DFT-r2SCAN run on 2H-WS2 in P63/mmc, N on S's site next to a vacancy of S, 2H polytype, at the measured lattice, charge -1, C1 symmetry finished: mean distance from N to 3 W neighbours (for the defect's N) = 2.017 Å, net spin moment = 0 μB